Simulation summary

r2SCAN ΔSCF on r2SCAN+rVV10 geometries run on amorphous SiO₂ with 4.1 Si-CH₃ groups/nm², Si atom (in a molecule with no bond to the surface; bonded to 3 O and C) of intact adsorbed Si(nPr)(OMe)3, adsorbate coverage of 0.69 per nm² (remark: its lab check passed, but had no case like this; one small patch, and a learned potential made the glass) finished: Si 2p3/2 XPS binding energy referred to the vacuum level of the surface before adsorption and calibrated to a single measured peak = 106.43 eV, EB(Si 2p3/2) − EB(substrate Si 2p3/2) = -1.66 eV, Si 2p3/2 initial-state shift vs. the substrate line = -1.64 eV, screening component of the substrate-referenced silicon 2p3/2 binding-energy shift = -0.02 eV
r2SCAN ΔSCF on r2SCAN+rVV10 geometries run on hydroxylated (1̄11) face of monoclinic-phase ZrO₂ bearing 4.5 bridging OH groups per square nanometer, Si atom (in Cl2HSi; bonded to H and 2 Cl, and to 2 O of the surface) of reacted SiHCl3 (split into Cl2HSi (on O and Zr) and Cl (on Zr)), adsorbate coverage of 0.75 per nm² (remark: its lab check passed, but had no case like this; other products may be lower) finished: Si 2p3/2 XPS binding energy referred to the vacuum level of the surface before adsorption and calibrated to a single measured peak = 107.05 eV